Relaxed structures from a DFT study of cleavage through a sheet of Bi on Cu sites in the (111) plane of Cu (Fm-3m); 18.09 Bi per nm² or 1 per primitive cell of the plane, neutral cell, cut between atomic planes 2.06 Å apart

They can include metastable forms, forms that only their symmetry keeps from distorting, and reference structures, such as a clean host or a free molecule. Many lattices were held, and may come from another functional. Learned potentials proposed many of the starting structures, and made any amorphous part.

A slab (1 Bi and 6 Cu atoms), relaxed in r2SCAN with the first atom held:
7
Lattice="2.5267 0 0 1.2634 2.1882 0 0 0 24.9" pbc="T T F"
Cu 1.261 0.726 12.439
Cu 1.261 0.726 6.297
Cu 2.524 1.456 8.337
Cu 3.788 2.185 10.39
Cu 2.524 1.456 14.491
Cu 3.788 2.185 16.525
Bi 3.788 2.185 19.479

A periodic cell of the crystal with a sheet of the guest (1 Bi and 6 Cu atoms), relaxed in r2SCAN with its height free:
7
Lattice="2.5267 0 0 1.2634 2.1882 0 -1.2634 0.7294 16.1929" pbc="T T T"
Cu 1.263 0.729 1.804
Cu 2.527 1.459 3.857
Cu 1.263 2.188 5.911
Cu 1.263 0.729 7.968
Cu 0 1.459 10.023
Cu 1.263 2.188 12.076
Bi 1.263 0.729 15.036

A periodic cell of the crystal with a sheet of the guest (1 Bi and 6 Cu atoms), relaxed in r2SCAN with its height free:
7
Lattice="2.5267 0 0 1.2634 2.1882 0 -1.2634 0.7294 16.1361" pbc="T T T"
Cu 1.337 0.792 1.763
Cu 2.6 1.559 3.807
Cu 1.337 2.314 5.857
Cu 1.337 0.879 7.907
Cu 0.074 1.632 9.958
Cu 1.337 2.398 12
Bi 0.074 0.847 14.95
